Relaxed structures from a DFT study of these cases:
- an O vacancy with added H near the interface of amorphous HfO2 on amorphous Al2O3
- an O vacancy near the interface of amorphous HfO2 on amorphous Al2O3

They can include metastable forms and reference structures, such as a clean host or a free molecule. Learned potentials proposed many of the starting structures, and made any amorphous part.

A periodic cell (Al52HHf40O157, charge +3), relaxed in r2SCAN:
250
Lattice="11 0 0 0 11 0 0 0 23.3476" pbc="T T T"
Al 3.31 7.147 0.061
O 0.746 4.5 0.17
Hf 0.036 6.534 0.289
Hf 1.19 9.483 0.308
Hf 4.7 2.241 0.426
O 2.426 0.15 0.54
O 9.664 3.072 0.52
O 3.75 5.447 0.575
O 7.037 7.234 0.635
Hf 8.173 1.818 0.784
Hf 4.474 9.972 1.019
Hf 8.003 8.923 1.051
O 9.957 8.172 1.165
O 1.687 7.612 1.26
O 4.39 7.823 1.38
O 8.567 10.957 1.47
O 7.473 4.984 1.585
O 0.966 1.92 1.664
Hf 5.373 5.829 1.836
O 6.288 9.812 1.799
O 5.065 3.734 1.938
O 4.418 1.091 2.019
O 10.172 5.599 2.033
Hf 0.045 3.734 2.136
O 0.8 9.926 2.311
O 7.059 1.772 2.604
Hf 2.323 0.715 2.719
O 3.372 9.893 2.728
O 1.654 4.424 2.976
Hf 2.809 7.972 3.139
Hf 10.552 8.5 3.111
O 8.414 9.058 3.163
Hf 8.448 5.284 3.305
O 3.86 6.28 3.347
Hf 7.348 10.893 3.329
O 9.534 3.477 3.541
O 6.574 6.444 3.504
Hf 5.289 2.609 3.605
O 1.003 7.307 3.842
O 3.43 1.885 4.07
O 9.392 7.014 4.167
O 7.082 3.983 4.343
O 1.228 0.852 4.4
O 8.935 0.586 4.46
Hf 2.66 5.005 4.516
O 4.544 4.215 4.582
O 6.247 9.722 4.612
Hf 7.446 7.95 4.722
Hf 8.375 2.531 5.024
O 10.672 9.22 5.024
O 6.443 1.57 5.141
O 3.161 8.383 5.08
Hf 10.711 0.175 5.436
O 1.817 3.458 5.507
Hf 5.785 5.531 5.587
O 7.782 6.062 5.716
O 5.707 7.533 5.84
Hf 10.786 7.159 5.87
Hf 4.649 9.284 5.94
O 4.167 0.255 5.971
Hf 2.62 1.616 6.004
O 1.525 6.015 6.007
O 10.168 5.122 6.072
O 10.29 2.098 6.196
O 8.377 8.761 6.234
O 3.938 5.575 6.728
O 1.415 0.073 6.777
O 4.271 2.806 6.847
O 8.184 3.244 6.886
Hf 0.695 4.166 7.002
Hf 5.622 1.282 7.096
O 1.035 8.223 7.234
Hf 8.498 5.186 7.406
O 9.891 10.689 7.438
O 7.699 0.91 7.517
O 6.368 5.004 7.505
Hf 2.674 6.97 7.606
Hf 7.895 9.924 7.641
O 5.855 10.154 7.614
O 9.696 7.016 7.712
O 1.648 2.481 7.819
O 3.769 8.702 7.862
Hf 9.413 1.859 8.066
Hf 0.643 9.954 8.207
Hf 4.739 4.173 8.333
O 10.156 3.826 8.435
O 1.491 5.444 8.421
O 3.839 0.802 8.508
O 5.881 2.508 8.79
O 4.101 5.948 9.344
Hf 4.404 10.023 9.321
O 0.005 0.93 9.425
O 8.424 9.224 9.407
Hf 2.298 1.704 9.511
O 8.48 5.548 9.463
O 3.189 3.561 9.729
Hf 9.482 7.413 9.671
O 2.119 10.399 9.68
O 0.029 8.77 9.792
O 8.737 2.306 10.001
O 2.277 7.421 9.957
O 5.822 8.454 10.012
O 6.083 10.995 10.194
Hf 2.185 5.295 10.285
Hf 9.618 4.092 10.443
Hf 5.804 1.993 10.75
O 0.734 3.975 10.675
Hf 4.456 7.259 10.843
O 5.714 3.997 10.925
O 10.521 6.296 11.036
O 3.935 1.32 11.075
Hf 1.611 9.064 11.092
Hf 7.253 9.582 11.057
O 3.707 9.146 11.171
Hf 10.166 0.833 11.301
O 8.324 7.712 11.516
O 1.512 1.526 11.675
O 8.292 0.228 11.754
O 2.984 6.172 12.043
O 0.037 10.117 12.04
O 10.197 2.707 12.073
Al 6.528 4.865 12.143
O 8.338 4.868 12.069
O 5.907 6.547 12.141
Al 0.901 3.116 12.204
Al 2.967 0.782 12.435
Al 9.372 6.412 12.395
O 6.515 1.975 12.693
O 6.657 9.218 12.987
Al 7.052 7.497 13.132
O 2.175 10.267 13.096
O 1.938 3.832 13.335
Al 8.112 1.224 13.377
O 10.242 5.208 13.488
O 4.209 0.581 13.668
O 9.856 0.682 13.656
Al 2.972 6.282 13.781
Al 0.363 10.641 13.844
O 6.694 4.59 13.895
O 8.555 6.957 13.871
Al 8.511 4.469 14.084
H 10.784 5.677 14.132
O 3.392 8.047 14.08
Al 5.625 1.484 14.178
O 8.681 2.73 14.258
Al 3.502 9.908 14.328
O 6.997 0.408 14.579
O 4.428 5.75 14.591
O 0.962 1.252 14.738
Al 6.726 9.646 14.772
Al 10.266 2.068 14.908
O 6.469 7.509 14.882
Al 1.542 4.075 15.001
O 1.893 5.845 15.134
Al 5.499 4.519 15.185
Al 4.731 7.536 15.177
O 10.916 9.569 15.154
O 5.017 9.501 15.333
O 5.282 2.745 15.379
O 10.87 3.733 15.477
O 8.21 9.174 15.623
Al 8.249 7.282 15.732
O 8.471 5.136 15.8
O 2.939 10.718 15.793
O 2.532 3.111 16.044
Al 2.181 1.285 16.059
O 10.016 7.036 16.196
O 9.693 1.165 16.314
Al 9.274 10.387 16.392
Al 10.251 5.184 16.525
Al 0.074 8.428 16.498
O 4.189 7.27 16.808
O 5.86 4.858 16.912
Al 2.319 6.271 16.933
Al 4.287 10.276 17.024
Al 5.549 2.351 17.178
O 1.611 7.907 17.204
O 5.277 0.683 17.289
O 7.285 2.847 17.359
Al 7.647 4.708 17.372
O 0.76 5.47 17.395
O 7.395 7.051 17.421
Al 8.561 1.661 17.567
O 10.355 9.675 17.61
O 8.011 10.99 17.615
O 2.449 1.477 17.772
Al 5.65 7.559 17.819
Al 2.587 3.304 17.868
O 5.543 9.287 17.947
O 9.582 4.394 17.988
O 3.201 5.106 17.971
O 2.966 10.036 18.247
O 4.441 3.098 18.43
Al 4.921 4.926 18.506
Al 2.107 8.635 18.735
Al 6.85 10.232 18.672
O 1.156 3.499 18.962
O 9.166 2.035 19.149
Al 0.172 5.014 19.081
O 7.601 5.098 19.124
O 5.356 6.552 19.196
Al 10.681 10.342 19.236
Al 2.667 0.467 19.299
Al 8.014 6.939 19.275
O 9.729 6.87 19.532
O 7.615 8.814 19.459
O 0.84 0.593 19.594
Al 8.812 3.818 19.618
O 0.664 8.964 19.703
O 1.113 6.23 20.016
O 3.058 7.884 19.976
O 6.686 0.401 20.076
Al 0.971 2.272 20.216
O 2.737 1.98 20.292
O 5.328 4.413 20.301
O 9.417 10.729 20.376
Al 8.256 1.246 20.519
Al 3.958 3.192 20.455
Al 10.997 7.537 20.497
O 10.26 4.214 20.571
O 3.755 10.62 20.581
Al 2.686 6.29 20.832
O 7.815 3.001 20.856
Al 5.73 6.082 21.006
O 7.282 6.966 21.032
O 2.968 4.515 21.178
Al 7.249 8.708 21.184
Al 3.98 8.859 21.168
Al 5.281 0.269 21.267
O 5.059 2.213 21.456
O 5.666 9.354 21.519
Al 6.38 3.47 21.654
O 4.327 6.951 21.754
O 0.476 2.407 21.926
Al 9.547 10.602 22.124
O 0.083 8.1 22.212
O 8.486 0.99 22.299
Al 10.38 3.867 22.364
O 6.387 5.077 22.421
O 8.377 9.289 22.428
O 1.936 6.354 22.486
O 9.443 5.547 22.739
O 3.11 8.943 22.812
O 0.086 10.947 22.872
Al 2.505 4.552 22.951
O 5.168 0.343 23.05
Al 1.346 1.538 23.275
O 6.624 2.707 23.306
O 2.83 2.783 23.26
Al 7.765 5.736 23.315

A periodic cell (Al52HHf40O157, charge +1), relaxed in r2SCAN:
250
Lattice="11 0 0 0 11 0 0 0 23.3476" pbc="T T T"
Al 3.317 7.18 0.04
O 0.766 4.528 0.16
Hf 0.057 6.568 0.261
Hf 1.206 9.517 0.342
Hf 4.717 2.288 0.443
O 2.434 0.179 0.549
O 9.683 3.09 0.509
O 3.767 5.477 0.551
O 7.099 7.275 0.622
Hf 8.182 1.851 0.806
Hf 4.51 10.002 1.013
Hf 8.053 8.958 1.087
O 1.745 7.627 1.183
O 10.024 8.225 1.16
O 4.424 7.851 1.354
O 8.593 10.987 1.465
O 7.471 4.993 1.561
O 0.997 1.952 1.688
O 6.308 9.835 1.847
O 5.067 3.779 1.947
Hf 5.356 5.858 1.865
O 4.42 1.159 2.029
O 10.184 5.647 2.012
Hf 0.081 3.781 2.148
O 0.862 9.874 2.349
O 7.063 1.788 2.606
O 3.424 9.952 2.699
Hf 2.358 0.758 2.775
O 1.644 4.432 3.051
Hf 2.858 8.018 3.108
Hf 10.632 8.384 3.148
O 8.437 9.055 3.18
Hf 8.431 5.282 3.278
O 3.884 6.308 3.336
Hf 7.378 10.918 3.38
O 9.547 3.494 3.518
O 6.613 6.487 3.495
Hf 5.268 2.667 3.639
O 1.127 7.209 3.712
O 3.444 1.915 4.122
O 9.385 6.964 4.19
O 7.109 4.019 4.346
O 8.969 0.616 4.47
O 1.258 0.874 4.454
O 4.514 4.264 4.615
Hf 2.594 5.162 4.613
Hf 7.437 7.956 4.747
O 6.418 9.801 4.815
Hf 8.395 2.564 5.031
O 3.136 8.508 5.02
O 10.738 9.197 4.981
O 6.456 1.607 5.107
Hf 10.75 0.137 5.46
O 1.89 3.526 5.594
Hf 5.677 5.577 5.689
O 5.705 7.619 5.838
O 4.189 0.267 5.897
O 7.688 6.12 5.856
O 1.273 6.052 6.046
Hf 2.634 1.634 6.137
O 9.999 5.062 6.133
Hf 10.462 7.161 6.056
Hf 4.566 9.284 6.08
O 10.271 2.13 6.206
O 8.589 8.607 6.243
O 3.771 5.922 6.455
O 1.364 0.041 6.837
O 8.097 3.206 6.918
Hf 5.635 1.25 7.033
O 4.311 2.839 6.975
Hf 0.611 4.154 7.015
O 0.858 8.215 7.288
O 7.716 0.868 7.419
O 9.858 10.692 7.414
Hf 8.364 5.127 7.498
Hf 7.867 9.886 7.521
O 6.202 4.969 7.559
Hf 2.507 7.005 7.61
O 5.825 10.185 7.667
O 1.541 2.464 7.837
O 9.585 6.897 7.86
O 3.645 8.735 7.896
Hf 9.401 1.86 8.045
O 3.642 0.767 8.31
Hf 0.559 9.914 8.299
O 1.543 5.328 8.407
O 10.074 3.815 8.518
Hf 4.863 3.936 8.693
O 5.992 2.294 8.8
O 8.342 9.307 9.324
O 10.888 0.934 9.449
O 4.166 5.833 9.393
Hf 2.212 1.583 9.515
O 8.3 5.508 9.534
Hf 4.265 10.185 9.487
O 1.957 10.319 9.712
O 3.146 3.416 9.809
Hf 9.291 7.383 9.817
O 2.213 7.31 9.906
O 10.898 8.681 9.879
O 8.565 2.325 9.982
O 5.696 8.597 10.037
O 6.058 0.103 10.205
Hf 2.246 5.221 10.279
Hf 9.594 4.251 10.595
Hf 6.691 1.959 10.665
O 3.751 0.791 10.815
O 5.764 3.839 10.751
O 0.717 4.056 10.768
Hf 4.439 7.243 10.818
Hf 7.173 9.63 11.014
O 10.274 6.196 11.106
Hf 1.44 8.817 11.247
O 3.525 9.036 11.227
Hf 10.163 0.805 11.336
O 8.115 7.854 11.386
O 8.186 0.402 11.721
O 1.508 1.511 11.701
O 8.156 4.457 12.032
O 3.111 6.075 12.009
O 5.956 6.495 12.031
O 10.204 2.657 12.057
Al 6.426 4.771 12.077
O 10.985 10.15 12.073
Al 0.913 3.093 12.212
Al 2.936 0.581 12.311
O 6.511 2.058 12.733
Al 10.407 6.766 12.877
Al 7.234 7.462 12.95
O 6.677 9.211 12.955
O 2.1 10.218 13.184
O 1.911 3.839 13.358
O 10.177 5.026 13.434
Al 8.096 1.271 13.454
O 4.204 0.519 13.551
O 9.813 0.662 13.698
Al 2.87 6.367 13.726
O 8.77 7.042 13.74
Al 8.431 4.465 13.912
O 6.613 4.601 13.868
Al 0.352 10.626 13.876
O 3.454 8.063 14.049
Al 5.57 1.467 14.114
H 10.686 4.58 14.138
O 8.693 2.751 14.316
Al 3.526 9.889 14.318
O 4.372 5.741 14.524
O 6.951 0.409 14.566
O 6.559 7.442 14.749
Al 6.75 9.622 14.71
O 0.948 1.251 14.771
Al 10.276 2.066 14.925
Al 1.64 4.108 15.028
Al 5.43 4.507 15.144
Al 4.806 7.473 15.084
O 1.942 5.857 15.179
O 10.864 9.645 15.248
O 5.066 9.473 15.328
O 5.241 2.709 15.358
O 10.935 3.769 15.441
Al 8.286 7.274 15.617
O 8.214 9.18 15.603
O 8.483 5.185 15.704
O 3.024 10.763 15.779
Al 2.2 1.291 16.053
O 2.581 3.111 16.059
O 10.03 7.067 16.195
O 9.727 1.179 16.341
Al 9.309 10.382 16.375
Al 10.266 5.238 16.476
Al 0.078 8.442 16.534
O 4.239 7.254 16.738
O 5.851 4.852 16.864
Al 2.354 6.292 16.927
Al 4.333 10.274 17.013
Al 5.566 2.347 17.151
O 1.636 7.929 17.207
O 7.296 2.865 17.316
Al 7.658 4.749 17.291
O 5.32 0.676 17.362
O 0.772 5.495 17.382
O 7.407 7.052 17.37
O 8.02 0 17.589
Al 8.559 1.67 17.551
O 10.341 9.671 17.657
O 2.456 1.484 17.769
Al 5.67 7.558 17.767
Al 2.612 3.309 17.88
O 9.589 4.413 17.927
O 3.217 5.121 17.984
O 5.55 9.277 17.956
O 2.987 10.054 18.232
O 4.465 3.107 18.413
Al 4.951 4.934 18.48
Al 6.845 10.266 18.646
Al 2.124 8.663 18.735
O 1.163 3.511 18.948
O 9.164 2.056 19.13
Al 0.181 5.033 19.051
O 7.609 5.117 19.064
O 5.373 6.566 19.159
Al 8.027 6.97 19.225
Al 2.695 0.483 19.289
Al 10.693 10.361 19.257
O 7.645 8.854 19.439
O 9.746 6.881 19.496
O 0.866 0.607 19.603
Al 8.814 3.843 19.574
O 0.687 8.984 19.71
O 1.131 6.246 19.988
O 3.083 7.908 19.962
O 6.707 0.425 20.073
Al 0.995 2.291 20.214
O 2.763 2.008 20.269
O 5.352 4.434 20.28
Al 3.99 3.213 20.441
O 9.441 10.771 20.397
Al 8.27 1.276 20.518
O 10.264 4.229 20.543
Al 0.009 7.545 20.477
O 3.785 10.647 20.569
O 7.83 3.034 20.835
Al 2.709 6.307 20.802
Al 5.756 6.108 20.974
O 7.302 6.997 20.985
O 2.992 4.532 21.156
Al 7.282 8.738 21.169
Al 4.008 8.881 21.16
Al 5.309 0.297 21.269
O 5.084 2.239 21.447
O 5.694 9.383 21.512
Al 6.403 3.496 21.65
O 4.353 6.974 21.728
O 0.499 2.431 21.924
Al 9.546 10.641 22.15
O 0.073 8.099 22.184
O 8.482 1.029 22.303
Al 10.388 3.89 22.355
O 6.419 5.112 22.388
O 1.957 6.369 22.445
O 8.39 9.319 22.435
O 9.457 5.561 22.721
O 3.138 8.98 22.793
Al 2.522 4.582 22.929
O 0.087 10.971 22.896
O 5.197 0.385 23.055
Al 1.362 1.569 23.298
O 6.638 2.748 23.305
O 2.848 2.814 23.251
Al 7.781 5.765 23.309

A periodic cell (Al52HHf40O157, charge +2, net moment 1 μB), relaxed in r2SCAN:
250
Lattice="11 0 0 0 11 0 0 0 23.3476" pbc="T T T"
Al 3.32 7.158 0.031
O 0.765 4.498 0.148
Hf 0.06 6.533 0.27
Hf 1.225 9.479 0.299
Hf 4.71 2.243 0.431
O 9.68 3.071 0.5
O 3.765 5.45 0.544
O 2.46 0.14 0.56
O 7.094 7.247 0.606
Hf 8.187 1.826 0.793
Hf 4.492 9.985 1.035
O 10.025 8.197 1.147
Hf 8.045 8.927 1.071
O 1.785 7.612 1.168
O 4.413 7.838 1.358
O 8.601 10.97 1.477
O 7.479 4.973 1.561
O 0.981 1.904 1.661
Hf 5.371 5.797 1.821
O 6.312 9.82 1.799
O 5.071 3.728 1.931
O 4.418 1.107 2.029
O 10.178 5.589 1.999
Hf 0.053 3.724 2.127
O 0.88 9.9 2.302
O 7.065 1.772 2.604
Hf 2.331 0.71 2.757
O 3.453 9.905 2.813
O 1.677 4.378 2.94
Hf 2.859 7.968 3.094
Hf 10.615 8.462 3.123
O 8.416 9.048 3.155
Hf 8.45 5.266 3.284
O 3.893 6.275 3.321
Hf 7.385 10.905 3.336
O 9.538 3.473 3.531
O 6.587 6.446 3.478
Hf 5.278 2.595 3.63
O 1.097 7.272 3.606
O 3.439 1.861 4.12
O 9.386 6.988 4.131
O 7.091 4.003 4.346
O 1.228 0.884 4.425
O 8.931 0.588 4.479
Hf 2.616 5.043 4.506
O 4.522 4.192 4.561
Hf 7.414 7.94 4.693
O 6.301 9.767 4.673
O 10.71 9.232 4.957
Hf 8.366 2.54 5.056
O 6.428 1.59 5.164
O 3.094 8.297 5.202
Hf 10.725 0.172 5.462
O 1.812 3.515 5.553
Hf 5.724 5.538 5.576
O 1.254 6.074 5.809
O 7.744 6.108 5.766
O 5.692 7.588 5.799
Hf 10.38 7.221 6.032
Hf 4.65 9.345 5.959
O 4.141 0.294 6.05
Hf 2.598 1.677 6.09
O 10.229 2.11 6.182
O 10.025 5.123 6.158
O 8.531 8.653 6.178
O 3.8 5.766 6.385
O 1.39 0.091 6.824
O 8.071 3.211 6.928
O 4.314 2.861 6.994
Hf 0.648 4.255 7.027
Hf 2.547 7.166 7.05
Hf 5.618 1.31 7.168
O 0.785 8.275 7.199
O 9.856 10.667 7.391
O 7.686 0.854 7.549
O 6.243 5.066 7.497
Hf 8.378 5.15 7.497
Hf 7.895 9.87 7.567
O 5.841 10.103 7.612
O 1.56 2.515 7.835
O 3.645 8.742 7.804
O 9.513 6.985 7.85
Hf 9.397 1.854 8.08
O 1.567 5.644 8.271
Hf 0.577 9.978 8.297
O 10.078 3.871 8.425
O 3.847 0.835 8.633
Hf 4.891 4.119 8.66
O 5.975 2.424 8.908
O 10.95 0.855 9.371
O 8.347 9.275 9.369
Hf 4.301 9.972 9.354
O 8.339 5.528 9.545
O 4.154 5.968 9.524
Hf 2.225 1.73 9.567
O 3.16 3.578 9.618
O 2.097 10.395 9.682
Hf 9.398 7.416 9.835
O 0.003 8.73 9.861
O 8.842 2.251 10.013
Hf 2.204 5.37 10.142
O 5.732 8.45 10.052
O 5.896 10.989 10.298
Hf 9.557 4.133 10.508
O 2.234 7.408 10.486
O 0.801 3.939 10.551
O 5.622 3.99 10.792
Hf 5.629 1.917 10.868
O 10.457 6.137 11.009
Hf 4.42 7.294 11.02
Hf 7.209 9.632 11.063
O 3.7 9.242 11.249
Hf 10.139 0.925 11.287
O 3.735 1.559 11.253
Hf 1.583 9.179 11.252
O 8.321 7.879 11.505
O 1.296 1.503 11.557
O 8.212 0.305 11.762
O 8.223 4.474 12.048
O 10.187 2.792 12.122
Al 6.482 4.791 12.055
O 6.02 6.52 12.11
O 10.937 10.175 12.077
Al 0.882 3.215 12.153
O 3.003 5.777 12.201
Al 2.734 1.262 12.723
O 6.425 2.046 12.726
H 1.42 5.381 12.675
Al 10.45 6.473 12.745
Al 7.387 7.368 12.989
O 6.771 9.129 12.997
O 0.584 4.987 13.052
O 2.105 10.421 13.16
Al 8.07 1.316 13.349
O 2.175 3.011 13.354
O 8.889 6.358 13.605
O 4.158 0.685 13.722
O 9.801 0.752 13.661
O 6.548 4.56 13.84
Al 3.09 6.374 13.829
Al 0.302 10.673 13.851
Al 8.313 4.52 13.977
O 3.555 8.105 13.953
Al 5.591 1.531 14.239
Al 3.542 9.991 14.245
O 8.603 2.797 14.294
O 6.995 0.461 14.554
O 4.525 5.866 14.653
Al 6.828 9.701 14.686
O 0.883 1.191 14.843
Al 1.558 3.989 14.79
O 6.74 7.364 14.774
Al 10.205 2.105 14.885
O 2.029 5.731 15.098
Al 4.947 7.599 15.113
Al 5.495 4.561 15.221
O 10.832 9.614 15.185
O 10.831 3.814 15.264
O 5.144 9.493 15.267
O 5.244 2.8 15.429
O 8.238 9.174 15.619
O 8.4 5.162 15.795
O 2.98 10.665 15.789
Al 8.214 7.291 15.891
O 2.423 3.091 16.03
Al 2.171 1.232 16.072
O 9.992 7.045 16.174
O 9.669 1.202 16.314
Al 10.224 5.156 16.423
Al 9.332 10.402 16.362
Al 0.068 8.43 16.485
O 4.322 7.401 16.746
O 5.892 4.875 16.945
Al 2.256 6.199 16.864
Al 4.322 10.238 17.011
O 1.624 7.869 17.147
O 5.249 0.691 17.21
Al 5.519 2.349 17.189
O 0.71 5.445 17.338
O 7.256 2.808 17.396
Al 7.67 4.621 17.372
O 7.39 7.145 17.5
Al 8.55 1.641 17.58
O 10.373 9.67 17.619
O 8.042 10.962 17.621
O 2.479 1.466 17.773
Al 2.567 3.302 17.823
O 9.568 4.324 17.907
O 3.21 5.125 17.904
Al 5.653 7.614 17.87
O 5.576 9.34 18.036
O 2.977 10.016 18.232
O 4.417 3.115 18.432
Al 4.918 4.946 18.489
Al 2.129 8.602 18.693
Al 6.938 10.206 18.728
O 1.168 3.503 18.945
Al 0.167 5.022 19.041
O 7.647 5.099 19.106
O 9.176 2.026 19.153
O 5.343 6.555 19.207
Al 10.709 10.334 19.239
Al 2.696 0.453 19.288
Al 8.053 6.927 19.29
O 9.779 6.811 19.495
O 7.706 8.809 19.519
O 0.868 0.585 19.586
Al 8.836 3.806 19.607
O 0.689 8.941 19.67
O 1.16 6.224 19.949
O 3.086 7.887 19.955
O 6.729 0.41 20.087
Al 1.001 2.268 20.202
O 2.757 1.967 20.293
O 5.37 4.402 20.278
Al 3.987 3.177 20.419
O 9.458 10.741 20.387
Al 8.29 1.252 20.539
O 10.284 4.218 20.543
Al 0.036 7.513 20.469
O 3.798 10.622 20.558
Al 2.718 6.286 20.798
O 7.855 3.012 20.874
Al 5.744 6.068 21.001
O 7.307 6.941 21.033
O 3.007 4.511 21.143
Al 4.01 8.864 21.146
Al 7.283 8.682 21.226
Al 5.313 0.269 21.266
O 5.085 2.206 21.436
O 5.701 9.351 21.506
Al 6.399 3.463 21.649
O 4.35 6.953 21.739
O 0.495 2.405 21.912
Al 9.577 10.604 22.133
O 0.095 8.078 22.176
O 8.51 0.987 22.312
Al 10.4 3.866 22.346
O 6.392 5.07 22.422
O 1.952 6.338 22.436
O 8.415 9.293 22.442
O 9.464 5.544 22.715
O 3.144 8.963 22.778
Al 2.521 4.55 22.918
O 0.124 10.951 22.863
O 5.184 0.342 23.052
O 2.845 2.78 23.241
Al 1.367 1.53 23.275
O 6.634 2.697 23.3
Al 7.786 5.735 23.298
